First-principles data

[SevenNet-l3i5 (machine-learned potential)] SnO2 (space group Fd-3m): formation energy per atom = -1.21 eV/atom [experimental value: SnO2 (cassiterite, P42/mnm): formation enthalpy = -581 kJ/mol (298 K)]
[PET-OMat-S (machine-learned potential)] trigonal CoMg₂ (space group P3̄m1, #164): formation energy per atom = 0.24 eV/atom